Computed values

## YScC3N6 (Cm)
hybrid DFT (HSE06) results
remark: doubtful: it includes the strain energy of another functional's geometry
mixing energy relative to Y2C3N6 and Sc2C3N6 in the C2/m structure: 11.49 meV/atom